Computed values

Task: estimate the GGA-PBEsol result for the (100) face of UAs2 (uranium diarsenide) (P4/nmm) (film thickness 7.8 Å).
Answer: mean nearest-neighbour distance 2.746 angstrom, vertical distance between the film's topmost and bottommost nuclei 6.001 angstrom and separation of the closest pair of atoms 2.654 angstrom

Q: What does r²SCAN give for the (101) face of Ta5W4Zn (P4/mmm) (film thickness 12.7 Å)?
A: The mean nearest-neighbour distance is 2.709 angstrom, the vertical distance between the film's topmost and bottommost nuclei is 11.65 angstrom and the separation of the closest pair of atoms is 2.592 angstrom.

Q: What does r²SCAN give for the (110) face of Ca2AuGa (Amm2) (film thickness 9.1 Å)?
A: The mean nearest-neighbour distance is 2.832 angstrom, the vertical distance between the film's topmost and bottommost nuclei is 7.629 angstrom and the separation of the closest pair of atoms is 2.613 angstrom.

Q: What does GGA-PBEsol give for the (110) face of ordered Fe2Ga0.5Al2.5 (P4/mmm) (film thickness 4.1 Å)?
A: The mean nearest-neighbour distance is 2.518 angstrom, the vertical distance between the film's topmost and bottommost nuclei is 2.941 angstrom and the separation of the closest pair of atoms is 2.472 angstrom.

Q: What does r²SCAN give for the (110) face of Zr6C3O2 (C2/m) (film thickness 4.7 Å)?
A: The mean nearest-neighbour distance is 2.164 angstrom, the vertical distance between the film's topmost and bottommost nuclei is 3.567 angstrom and the separation of the closest pair of atoms is 2.125 angstrom.

Q: What does r²SCAN give for the (001) face of LaRhGe2 (Cmcm) (film thickness 4.3 Å)?
A: The mean nearest-neighbour distance is 2.637 angstrom, the vertical distance between the film's topmost and bottommost nuclei is 2.308 angstrom and the separation of the closest pair of atoms is 2.444 angstrom.

Q: What does HSE give for the (100) face of K2HgSnSe4 (I-42m) (film thickness 12.0 Å)?
A: The mean nearest-neighbour distance is 2.779 angstrom, the vertical distance between the film's topmost and bottommost nuclei is 10.99 angstrom and the separation of the closest pair of atoms is 2.543 angstrom.

Task: estimate the GGA-PBEsol result for the (11-20) face of Pt3Ni5 (R3m) (film thickness 6.6 Å).
Answer: mean nearest-neighbour distance 2.425 angstrom, vertical distance between the film's topmost and bottommost nuclei 5.383 angstrom and separation of the closest pair of atoms 2.300 angstrom

Q: What does GGA-PBEsol give for a (0001) film of NbCo3 (about 14 Å thick, with Cu for the outermost Co)?
A: The mean nearest-neighbour distance is 2.456 angstrom, the thickness between the outermost atoms is 12.58 angstrom and the distance from a substituent to the closest unsubstituted atom of the slab is 2.563 angstrom.

Task: estimate the r²SCAN result for the (11-20) face of ordered Hf0.25Zr0.5Ti0.25N (P-6m2) (film thickness 6.2 Å).
Answer: mean nearest-neighbour distance 2.079 angstrom, vertical distance between the film's topmost and bottommost nuclei 4.708 angstrom and separation of the closest pair of atoms 1.972 angstrom

Q: What does HSE give for the (001) face of ordered Mg0.5Hg0.5O (C2/c) (film thickness 10.7 Å)?
A: The mean nearest-neighbour distance is 2.001 angstrom, the vertical distance between the film's topmost and bottommost nuclei is 8.578 angstrom and the separation of the closest pair of atoms is 1.982 angstrom.

Q: What does HSE give for the (100) surface of Pb3CdS4 (Imm2) (6.1 Å film)?
A: The mean nearest-neighbour distance is 2.551 angstrom, the vertical distance between the film's topmost and bottommost nuclei is 4.040 angstrom and the separation of the closest pair of atoms is 2.349 angstrom.

Task: estimate the HSE result for the (001) face of CaMgS2 (Cmcm) (film thickness 16.4 Å).
Answer: mean nearest-neighbour distance 2.537 angstrom, vertical distance between the film's topmost and bottommost nuclei 13.95 angstrom and separation of the closest pair of atoms 2.420 angstrom

Task: estimate the r²SCAN result for the (110) face of Ti2TaGe (P4/mmm) (film thickness 4.7 Å).
Answer: mean nearest-neighbour distance 2.692 angstrom, vertical distance between the film's topmost and bottommost nuclei 2.841 angstrom and separation of the closest pair of atoms 2.663 angstrom

Task: estimate the GGA-PBEsol result for a film with its surfaces parallel to the (110) planes of YMnAu4 (about 8 Å thick, with silver in place of the outermost gold).
Answer: mean nearest-neighbour distance 2.780 angstrom, thickness between the outermost atoms 5.302 angstrom and distance from a substituent to the closest unsubstituted atom of the slab 2.760 angstrom

Task: estimate the r²SCAN result for the (001) face of marcasite-type ruthenium dinitride (film thickness 4.0 Å).
Answer: mean nearest-neighbour distance 1.537 angstrom, vertical distance between the film's topmost and bottommost nuclei 2.578 angstrom and separation of the closest pair of atoms 1.247 angstrom

Task: estimate the r²SCAN result for the (11-20) face of VWAl (P3m1) (film thickness 4.3 Å).
Answer: mean nearest-neighbour distance 2.471 angstrom, vertical distance between the film's topmost and bottommost nuclei 2.097 angstrom and separation of the closest pair of atoms 2.366 angstrom

Task: estimate the r²SCAN result for the (010) surface of InAlTe3 (P21/c) (16.2 Å film).
Answer: mean nearest-neighbour distance 2.638 angstrom, vertical distance between the film's topmost and bottommost nuclei 15.72 angstrom and separation of the closest pair of atoms 2.515 angstrom

Task: estimate the HSE06+D3 result for a 2D sheet of Bi2Se2Te (R3m) (layer number N = 1).
Answer: mean nearest-neighbour distance 2.960 angstrom, thickness between the outermost atoms 7.081 angstrom and lattice parameter a 4.200 angstrom

Task: estimate the r²SCAN result for the (11-20) surface of Y2Ni2Te (P-6m2) (4.0 Å film).
Answer: mean nearest-neighbour distance 2.593 angstrom, vertical distance between the film's topmost and bottommost nuclei 2.533 angstrom and separation of the closest pair of atoms 2.293 angstrom

Q: What does r²SCAN give for the (10-10) face of CaVGe3 (P6_3/mmc) (film thickness 21.3 Å)?
A: The mean nearest-neighbour distance is 2.630 angstrom, the vertical distance between the film's topmost and bottommost nuclei is 20.24 angstrom and the separation of the closest pair of atoms is 2.517 angstrom.

Task: estimate the GGA-PBEsol result for the (010) face of ZrPdSn (Pnma) (film thickness 9.0 Å).
Answer: mean nearest-neighbour distance 2.710 angstrom, vertical distance between the film's topmost and bottommost nuclei 7.304 angstrom and separation of the closest pair of atoms 2.579 angstrom

Task: estimate the r²SCAN result for the (100) face of Nb8Ir (I4/mmm) (film thickness 4.8 Å).
Answer: mean nearest-neighbour distance 2.713 angstrom, vertical distance between the film's topmost and bottommost nuclei 2.945 angstrom and separation of the closest pair of atoms 2.680 angstrom

Q: What does GGA-PBEsol give for a film with its surfaces parallel to the (110) planes of Nb4Mo (thickness ≈ 10 Å, indexed as {310} in the underlying cubic cell, Ta substituted for the outermost Nb)?
A: The mean nearest-neighbour distance is 2.697 angstrom, the thickness between the outermost atoms is 8.773 angstrom and the distance from a substituent to the closest unsubstituted atom of the slab is 2.578 angstrom.

Task: estimate the HSE result for the (010) face of SrBiO2Cl (P2_1/m) (film thickness 6.3 Å).
Answer: mean nearest-neighbour distance 2.299 angstrom, vertical distance between the film's topmost and bottommost nuclei 4.248 angstrom and separation of the closest pair of atoms 2.025 angstrom

Task: estimate the GGA-PBEsol result for the (100) surface of URh2Ge2 (P4/nmm) (8.3 Å film) (remark: not the ground state).
Answer: mean nearest-neighbour distance 2.525 angstrom, vertical distance between the film's topmost and bottommost nuclei 6.725 angstrom and separation of the closest pair of atoms 2.416 angstrom

Q: What does r²SCAN give for the (100) face of TiTa (P4/nmm) (film thickness 8.2 Å)?
A: The mean nearest-neighbour distance is 2.748 angstrom, the vertical distance between the film's topmost and bottommost nuclei is 6.421 angstrom and the separation of the closest pair of atoms is 2.707 angstrom.

Task: estimate the r²SCAN result for the (100) surface of TaIrZn2 (I-4m2) (6.3 Å film).
Answer: mean nearest-neighbour distance 2.597 angstrom, vertical distance between the film's topmost and bottommost nuclei 5.103 angstrom and separation of the closest pair of atoms 2.555 angstrom

Task: estimate the GGA-PBEsol result for the (110) face of Zr5RuFe4 (P4/mmm) (film thickness 8.9 Å).
Answer: mean nearest-neighbour distance 2.627 angstrom, vertical distance between the film's topmost and bottommost nuclei 6.866 angstrom and separation of the closest pair of atoms 2.536 angstrom

Task: estimate the GGA-PBEsol result for the (10-11) surface of ZrCo6Si6 (P6/mmm) (11.0 Å film).
Answer: mean nearest-neighbour distance 2.328 angstrom, vertical distance between the film's topmost and bottommost nuclei 9.847 angstrom and separation of the closest pair of atoms 2.258 angstrom

Task: estimate the GGA-PBEsol result for a film with its surfaces parallel to the (10-10) planes of PrCd2 (about 9 Å thick, with indium in place of the outermost cadmium).
Answer: mean nearest-neighbour distance 3.001 angstrom, thickness between the outermost atoms 7.453 angstrom and distance from a substituent to the closest unsubstituted atom of the slab 3.028 angstrom

Task: estimate the GGA-PBEsol result for a film with its surfaces parallel to the (010) planes of Sc3As2S (about 8 Å thick, with gallium in place of the outermost scandium).
Answer: mean nearest-neighbour distance 2.613 angstrom, thickness between the outermost atoms 5.654 angstrom and distance from a substituent to the closest unsubstituted atom of the slab 2.575 angstrom